* ScIrSbTe5 [R3m]: r2SCAN+rVV10 formation energy -0.56 eV per atom
* TiO$_{2}$(N$_{2}$O$_{4}$) [P$\bar{1}$, no. 2]: r2SCAN+U+rVV10 density 2.55 g/cm³, energy above competing phases 44 meV/atom